First-principles data

Compound, Symmetry, Case, Functional, Remark, Result
Si(111) with one H on each top Si atom, -, "etch step (*Si)2SiH2 + H(g) → (*Si)SiH3 + *Si• (H• breaking the Si-Si back bond; once the site has reacted with 1 H2), 1.15 nm² supercell", rev-vdW-DF2//r2SCAN+rVV10, not checked against measurements, reaction energy relative to the separated reactants -1.36 eV
amorphous indium gallium oxide with an atomic In:Ga ratio of 1:1, -, "In atom (bonded to 5 O at 2.08 to 2.19 Å), non-defective cell, melt-quench realization 4", LAK on r2SCAN geometries, "such values missed their lab check, which had only other elements; a learned potential made the glass", ¹¹⁵In quadrupolar coupling constant C_Q 149 MHz
the reaction RhCl3* → RhCl2* + Cl* on Si-terminated MnP-type RhSi(011) (axes b < a < c) precovered with 3.8 N(CH3)2 per nm², -, 1.58 nm² cell, harmonic transition-state theory on optB88-vdW//rev-vdW-DF2, "the same calculation in rev-vdW-DF2 missed its lab check on clean surfaces' barriers; the layer rearranges into a higher form than its reference, and a lower one may exist; an adsorbed state may be short-lived; it may split as it lands; may be too fast, as any rise to the separated fragments isn't counted", log10 of the forward rate constant in s⁻¹ at 200 °C 10.5; log10 of the forward rate constant in s⁻¹ at 300 °C 10.9; log10 of the forward rate constant in s⁻¹ at 400 °C 11.1
tetragonal yttrium tetraboride, "P4/mbm, #127", after r2SCAN structural relaxation, DFT-PBEsol, -, "ρ₀λ product along a (constant mean free path approximation) 41.7 ×10⁻¹⁶ Ω m²; ρ₀λ product along c (constant mean free path approximation) 20.0 ×10⁻¹⁶ Ω m²; product of bulk resistivity and electron mean free path ρ0λ (constant λ, conductivity averaged over directions) 30.6 ×10⁻¹⁶ Ω m²"
hydrogenated amorphous silicon carbonitride (SiCN:H) with 39% H (modelled as Si36N22C28H54), -, "reaction Si-H + HF → Si-F + H2 of one molecule with one Si-H bond, at one 1.5 Å bond picked for a low product, with the attacked Si bonded to 1 H, 2 N and 1 C, and the leaving H to 1 Si", PBE0-D3(BJ) on r2SCAN+rVV10 geometries, "barely checked against measurements; the glass is a bond-switching model; probably about 0.2 eV too low, to judge by coupled cluster on molecules", relative TS energy ΔETS (w.r.t. the gas-phase reactant and guest-free glass) 1.13 eV; activation barrier ΔE‡ referenced to the molecule's most stable precursor state at the bond 1.49 eV
cubic yttrium sesquioxide, "Ia-3, #206", "Cu_Y center, most stable geometry for each charge state", DFT-r2SCAN, the supercell may bias an open shell's anisotropy; not checked against measurements, "slope of the defect formation energy versus biaxial strain in the (001) plane (tensile positive) for charge state 0 113 meV/%; strain derivative of the defect formation energy for uniaxial stress along [110] (tensile strain positive), charge state 0, minimum over defect orientations 32 meV/%; highest slope of formation energy vs. tensile strain among defect orientations, uniaxial stress along [110], charge 0 59 meV/%"
3C-carborundum, -, "Sc_C center, 1×10²⁰ cm⁻³ defects in the +3 charge state, Sc displaced on relaxation into an interstitial–vacancy-like pair, without phonon–carrier scattering", PBEsol (partly with r2SCAN force constants) + T-matrix and Boltzmann transport, "the same calculation in r2SCAN missed its lab check on dopants that give free carriers; the defect's scattering is probably a little low; from a small supercell, whose images affect the defect strongly", κ_lat(200 K) 187 W/m-K; κ_lat(400 K) 122 W/m-K; κ_lat(600 K) 93.4 W/m-K
cubic molybdenum, "Im-3m, #229", "uniaxial deformation normal to the (111) planes, Poisson effect suppressed", DFT-PBEsol, past the first instability in r2SCAN, true stress at 51% elongation 45.1 GPa
removal of one bromine atom from an isolated SiHFClBr molecule to leave SiHFCl, -, -, PBE0-D3(BJ)//ωB97X-D3(BJ), not checked against measurements, bond cleavage energy at 0 K 4.02 eV
"surface reaction CH3CCHCCH3_ads → CH3CCHCCH2_ads + H_ads on CoSi(100), Co/Si termination", -, -, harmonic transition-state theory on RPBE//rev-vdW-DF2, -, "log10 of the forward rate constant in s⁻¹ at 200 °C 11.5; log10 of the forward rate constant in s⁻¹ at 300 °C 11.9; log10 of the forward rate constant in s⁻¹ at 400 °C 12.2; log10 of the site-normalized backward rate constant in s⁻¹ at unit coverages, 300 °C 9.9"
"hydroxylated monoclinic HfO2(001), with 7.6 bridging OH per nm², after adsorbing 5.7 HF per nm²", -, 1.05 nm² cell, r2SCAN+rVV10, "a rebuilt layer, which a real surface needn't reach", "shift of the vacuum level from the unmodified surface, relative to the potential deep in the slab -0.28 eV"
bond-switch-generated a-SiO2 of normal density, -, "reaction Si-O + H2O → Si-OH + H-O of one molecule with one Si-O bond, pristine network before the molecule arrives, at one representative 1.61 Å bond from the attacked Si in its SiO4 unit to the leaving O, which bridges 2 Si at 166°", r2SCAN+rVV10, the glass is a bond-switching model, partial charge of the attacked silicon from Bader analysis 3.28 e; leaving O Bader charge -1.64 e
clean Ge(001) 2×1, -, "reaction SiH4(g) → SiH3* + H* (dissociative adsorption; SiH3 goes to the Sn atom and H to the Ge atom) at the two atoms of one dimer (bare Ge and bare Sn), 2.56 nm² supercell", HSE06-D3(BJ)//r2SCAN+rVV10, r2SCAN+rVV10 missed its lab check on barriers; the saddle covers only part of the step, Ea from the adsorbed state 0.49 eV; transition-state energy relative to the separated reactants 0.07 eV
"Cu–ring bond cleavage in adsorbed Cu(cyclo[CH2CH2CHCHCH2CHCHCH]) on Cu(111), giving Cu* and cyclo[CH2CH2CHCHCH2CHCHCH]*", -, -, harmonic transition-state theory on rev-vdW-DF2, this method missed its lab check on barriers; DFT didn't follow the whole path, "log10 of the forward rate constant in s⁻¹ at 200 °C 4.9; log10 of the forward rate constant in s⁻¹ at 300 °C 6.1; log10 of the forward rate constant in s⁻¹ at 400 °C 6.9; log10 of the site-normalized backward rate constant in s⁻¹ at unit coverages, 300 °C 9.6"
CH2C(OH)CHCO adsorbed on Ni(111), -, -, detailed balance with unit sticking on rev-vdW-DF2, this method missed its lab check on binding energies, log₁₀ of the desorption rate coefficient in s⁻¹ at 200 °C -6.9; log₁₀ of the desorption rate coefficient in s⁻¹ at 300 °C -2.3; log₁₀ of the desorption rate coefficient in s⁻¹ at 400 °C 0.8
"TiO2 (anatase, 16 f.u.) with Ga on 1 of the Ti sites and 1 Li in interstitial positions", -, "most stable arrangement identified, C2 cell fully relaxed at 0 GPa, ideal anatase axis convention with a ≤ b", PBEsol on r2SCAN+rVV10 geometries, not checked against measurements, mean O Born charge Z* parallel to a -3.17 e; mean oxygen dynamical effective charge along the b axis -3.17 e; Born effective charge along c averaged over all O ions -2.78 e; mean Li Born charge Z* parallel to a 0.97 e; mean lithium dynamical effective charge along the b axis 0.97 e; Born effective charge along c averaged over all Li ions 1.05 e
underdense amorphous InGaZnO4 of density 5.53 g/cm³, -, "In atom (neighbours O at 2.05, 2.07, 2.18, 2.19 and 2.23 Å; nearest metal In at 3.14 Å; 2.35 Å from the defect) at an O vacancy (charge +2; the missing O was bonded to 3 In; nearest metals In at 2.3 Å, In at 2.4 Å, In at 3.0 Å, Ga at 3.5 Å and In at 3.6 Å)", LAK on r2SCAN geometries, "such values missed their lab check, which had only other elements; a learned potential made the glass; includes a lasting rearrangement of the glass; the sign means little, as η is near 1", ¹¹⁵In quadrupolar coupling constant C_Q -158 MHz; η (EFG) 0.92
c-boron monoarsenide, -, La_B center, DFT-HSE06, -, upper limit of the stable charge-state range 1 e; minimum stable charge q_min 0.00 e
gas-phase dissociative ionization e⁻ + InMe(OH)2 → In(OH)2 + CH3⁺ + 2 e⁻, -, -, ωB97M-V//ωB97X-D3(BJ), not checked against measurements, thermodynamic threshold energy at 0 K 12.43 eV
SiHN(CH3)2(a) → N(CH3)2(a) + SiH(a) on the tungsten (110) surface, -, -, harmonic transition-state theory on RPBE//rev-vdW-DF2, -, "log10 of the forward rate constant in s⁻¹ at 200 °C 12.0; log10 of the forward rate constant in s⁻¹ at 300 °C 12.3; log10 of the forward rate constant in s⁻¹ at 400 °C 12.5; log10 of the site-normalized backward rate constant in s⁻¹ at unit coverages, 300 °C 7.3"
Al0.83Sc0.17N in the NaCl (B1) structure containing 2.08% indium on the metal sites, -, "zero external stress, random alloy modelled by one Al39Sc8InN48 SQS", HSE06 on r2SCAN+rVV10 geometries, this method missed its lab check, theoretical band gap Eg (counting any defect levels) 3.48 eV
"Hf0.5Zr0.5O2:(Ca,Nb) in the polar Pca2₁ phase, on 6.25% and 12.5% of cation sites respectively", -, "zero external stress, single Hf13Zr13Nb4Ca2O64 SQS cell, concerted ferroelectric switching by O migration across the cation layers via Pbcm", HSE06 on r2SCAN+rVV10 geometries, -, theoretical band gap Eg (at the transition state) 4.24 eV
oxygen-vacancy–nitrogen complex near the interface of an amorphous Al2O3 film on amorphous InGa3Zn2O8, -, "d_int = 0.8 Å (in a-InGa3Zn2O8, from interface #2)", DFT-HSE06, one site in one model, "M_tot (spin) for charge state 0 1 Bohr magnetons; nearest-neighbour distance of the N atom (N–Al), q = 0 1.867 angstrom; IAO charge on the nitrogen atom (q = 0) -0.70 e; largest Hirshfeld atomic magnetic moment, on N, in charge state 0 0.71 Bohr magnetons"
reaction NH* + O* → OH* + N* on Si-terminated ZrSi2(021) (axes c < a < b), -, -, r2SCAN+rVV10//rev-vdW-DF2, not checked against measurements, "surface reaction energy ΔE, each adsorbate in its own cell 0.59 eV"
dissociative electron attachment to gas-phase RuOI yielding O⁻ and RuI, -, -, PBE0-D3(BJ)//ωB97X-D3(BJ), not checked against measurements; a ground state's spin is unsure, thermodynamic threshold energy at 0 K 3.28 eV
gas-phase dissociative ionization e⁻ + Si(nPr)Cl3 → Si(nPr)Cl2 + Cl⁺ + 2 e⁻, -, -, B2GP-PLYP-D3(BJ)//ωB97X-D3(BJ), not checked against measurements, thermodynamic threshold energy at 0 K 17.62 eV
gas-phase dissociative electron attachment e⁻ + InMe2(SiCl3) → InMe(SiCl3)⁻ + CH3, -, -, PBE0-D3(BJ)//ωB97X-D3(BJ), not checked against measurements, thermodynamic threshold energy at 0 K 0.21 eV
"thermal ALD of TiSi2 on Si-terminated C54-TiSi2(111) from Ti(CH3CH(CH3)O)4, then Si2Cl6, then H2", -, "doses: 10 Pa for 2 s then 100 Pa for 10 s then 100 Pa for 10 s, with 5 s purges", a mean-field microkinetic model on optB88-vdW//rev-vdW-DF2 (worse than guessing on published processes), "this model missed its lab check; the model has no sink for the precursor's carbon, so any that stays limits growth; saturation is unsure, as dense layers rebuild the surface; no growth of TiSi2, with solid SiC favoured; that may be false, as this functional puts deposition too far uphill", net Si deposition per ALD cycle at 200 °C 0.00 atoms/nm²; net Ti deposition per ALD cycle at 200 °C 0.00 atoms/nm²
gaseous InH2(OH2), -, name: aquadihydridoindium, B2GP-PLYP-D3(BJ)//ωB97X-D3(BJ), not checked against measurements, "vertical ionization potential 6.95 eV; ionization energy (adiabatic) 5.72 eV; EA_v 0.44 eV; EA (adiabatic, anion made up of loosely associated fragments) 1.50 eV; vertical electron detachment energy of the weakly bound anionic fragment complex 2.22 eV"
clean NiO(100), -, "reaction Ni* + NbF5(g) → [1 Nb in Ni's place, with 3 F adsorbed]* + NiF2(g) at a top Ni atom (originally bonded to 5 O), 1.38 nm² supercell", rev-vdW-DF2//r2SCAN+rVV10, not checked against measurements, ΔE_rxn of the conversion 0.97 eV
Ca2Pd3Sb4, I4/mmm, r2SCAN structure, DFT-HSE06, -, ⟨vF⟩ 6.86 ×10⁵ m/s
wurtzite GaN, P63mc, "Pd on Ga's site, net spin 2 μB at charge -1 and 1 μB at charge -2", DFT-HSE06, such values missed their lab check, "spectral width of the emission at T = 0 K (h⁺ capture, initial q = -2) 0.39 eV"